When a dilute Os solute in Ti2GeSi3 (C2221) is calculated with r2SCAN meta-GGA, the E$_{sol}$(Os_Ti) is -0.42 eV, the solution energy of Os on the Ti site at saturation is 0.92 eV and the Os_Ti defect relaxation volume ΔV$_{rel}$ is -5.9 Å^3.